monoclinic hafnium oxide [P2₁/c], Ba substitutional on Hf, charge -1, spin 1/2, about C1 symmetry, nucleus: O with 2 Hf at 2.00 to 2.06 Å, 1 O at 2.04 Å and 1 Ba at 2.45 Å, 2.04 Å from the atom with the most spin by r²SCAN on HSE06 geometries (remark: this charge is never the stable one) → nuclear quadrupole coupling constant of ¹⁷O -6.07 MHz, spin density integrated over the atom's Voronoi cell 0.421 electrons
(101)-oriented alpha-cristobalite SiO₂ with a silanol number of 4.9 OH/nm2 (all single silanols), reaction O-H* + BH3 → O-BH2* + H2 (first ligand exchange), 1.63 nm² cell by transition-state theory on r²SCAN+rVV10 (remark: this method missed its lab check on barriers) → log10(k/s⁻¹) from the adsorbed state at 300 °C 4.9, log10(k/s⁻¹) from the adsorbed state at 400 °C 5.9